crystal; space group; system; method; polycrystalline transverse sound velocity [km/s]; Debye temperature from elastic wave velocities [K]
triclinic Cs2CdPbO4; P-1; -; MACE-MPA-0 (machine-learned potential); 1.983; 248.9
tetragonal MnCo2Pd9; P4/mmm; in the MnCo2Ni9 lattice; r²SCAN; 3.580; 543.3